Crystal	Space group	Case	Method	Result
GexCr1−xTe (x = 0.633)	R3m	random substitutional alloy	r²SCAN+rVV10	mean magnitude of m_s(Ge) inside atomic spheres 0.06 μB; mean magnitude of m_s(Cr) inside atomic spheres 3.80 μB; mean magnitude of m_s(Te) inside atomic spheres 0.10 μB
YxLa1−xCoO3 (x = 0.5)	Pnma	random substitutional alloy	r²SCAN+U	mean magnitude of m_s(Co) inside atomic spheres 2.90 μB; mean magnitude of m_s(O) inside atomic spheres 0.06 μB